Computed values

When Pb₃LaTa₃O₁₂ (#160) is calculated with DFT-PBEsol, the hole mass (harmonic mean over directions) is 0.854 m_e.